Simulation summary

HfCoSi3 (100) surface in #65, slab thickness = 7.6 Å
functional: vdW-DF-cx
work function φ: 4.49 eV

NbMo4SSe9 in #8, atomically thin sheet, 1-layer
functional: HSE06+D3(BJ)
remark: doubtful
work function φ: 5.74 eV

PtCu4 (001) surface in #87, slab thickness = 5.5 Å
functional: SOGGA
remark: doubtful: the k-mesh, or the interpolation on it, may be too coarse
work function φ: 4.96 eV

LaY4Al2 (11-20) surface in #166, slab thickness = 8.0 Å
functional: DFT-HSE06
work function φ: 3.43 eV

MoRu2Si in P4/mmm, (110) surface, 8.1 Å film
functional: DFT-PBEsol
work function φ: 4.72 eV

WRhPt (100) surface in #44, slab thickness = 4.1 Å
functional: r²SCAN+SOC
work function φ: 4.62 eV

ZrNi4P2 (001) surface in #136, slab thickness = 3.5 Å
functional: DFT-r2SCAN
work function φ: 4.53 eV

RhMn3Te8 in #166, atomically thin sheet, 2-layer slab
functional: DFT-r2SCAN
work function φ: 4.99 eV

Sc4HfAl2 in R-3m, (0001) surface, 21.8 Å film
functional: optB88-vdW
work function φ: 2.87 eV

Rh4Pt (101) surface in #87, slab thickness = 9.7 Å
functional: r²SCAN+SOC
work function φ: 4.69 eV

UCu2Ge2 (100) surface in #139, slab thickness = 6.0 Å
functional: PBEsol+SOC
work function φ: 4.18 eV

La3Ni (100) surface in #62, slab thickness = 3.5 Å
functional: AM05
work function φ: 1.91 eV